Calculated properties

We ran LDA on the (100) tetragonal SrCoSi surface (P4/nmm) (7.7 Å slab) and found that its work function Φ is 3.5 eV.
When the (001) bcc V surface (7.4 Å slab) is calculated with LDA, the work function Φ is 4.0 eV. Measurements on V (bcc, Im-3m) find a work function of 4.09 eV (thermionic emission).
We ran PBEsol on the (010) monoclinic Cu2SiTe3 surface (Cc) (6.2 Å slab) and found that its work function Φ is 5.1 eV.
We ran PBEsol on the (11-20) hexagonal Zr4InC2S surface (P-6m2) (5.0 Å slab) and found that its work function Φ is 3.6 eV.
When the (110) tetragonal WPd8 surface (I4/mmm) (11.6 Å slab) is calculated with r2SCAN, the work function Φ is 4.8 eV.
When a (110)-oriented film of W6Ag (approx. thickness: 8 Å, orientation: {521} (parent cubic basis)) is calculated with HSE06 (remark: doubtful: this k-mesh is coarse for a metal), the work function Φ is 3.9 eV.
When the (110) tetragonal IrCuO4 surface (I41md) (6.6 Å slab) is calculated with PBEsol, the work function Φ is 6.4 eV.
When the (10-10) rhombohedral LaPt4Zn2Al surface (R-3m) (6.2 Å slab) is calculated with vdW-DF3-opt2, the work function Φ is 4.3 eV.
When the (311) surface of L12 PdCu3 (Pm-3m) (5.5 Å film) is calculated with PBEsol, the work function Φ is 4.7 eV.
When the (001) orthorhombic Ti3In surface (Pmmn) (10.5 Å slab) is calculated with r2SCAN, the work function Φ is 4.1 eV.
We ran r2SCAN on the (11-20) surface of AuBi2Te (R-3m) (8.3 Å film) and found that its work function Φ is 4.4 eV.
We ran HSE12s on the (110) cubic RhPdNiAl surface (F-43m) (8.4 Å slab) (remark: doubtful) and found that its work function Φ is 4.6 eV.
We ran PBEsol on the (100) tetragonal TaPtNiCu surface (I-4m2) (5.7 Å slab) and found that its work function Φ is 4.9 eV.
When the (100) tetragonal SrFeRhAs2 surface (I-4m2) (7.9 Å slab) is calculated with r2SCAN, the work function Φ is 3.8 eV.
We ran LDA on the (110) cubic ordered NbW0.5Mo0.5 surface (Fm-3m) (9.0 Å slab) and found that its work function Φ is 4.3 eV.
When the (010) monoclinic La6GeTe5 surface (C2/m) (20.2 Å slab) is calculated with vdW-DF, the work function Φ is 2.7 eV.
When an As atom occupying a S lattice site in a sheet of HfSn2S2Se4 (1 in every 6 substituted) is calculated with r2SCAN, the work function Φ is 6.3 eV.
When the (10-10) rhombohedral AuBi2Sb surface (R-3m) (6.2 Å slab) is calculated with HISS (remark: doubtful), the work function Φ is 4.6 eV.
We ran r²SCAN+rVV10 on the (101) surface of Y5Ru4Ni (P4/mmm) (6.6 Å film) and found that its work function Φ is 3.5 eV.
When the (010) orthorhombic Sr2CaAu surface (Pnma) (20.6 Å slab) is calculated with PBEsol, the work function Φ is 2.6 eV.
When a (100)-oriented film of FeCo2Pt (around 7 angstroms thick, outermost iron swapped out for manganese) is calculated with HSE06, the work function Φ is 4.3 eV.
When the (110) tetragonal Ta4Nb4Mo surface (I4/mmm) (13.8 Å slab) is calculated with r²SCAN+SOC, the work function Φ is 4.7 eV.
When the (11-20) rhombohedral SrAu6Ge surface (R-3m) (10.3 Å slab) is calculated with r2SCAN, the work function Φ is 4.7 eV.
We ran r2SCAN on the (100) surface of TiMo (Pmmn) (4.4 Å film) and found that its work function Φ is 4.4 eV.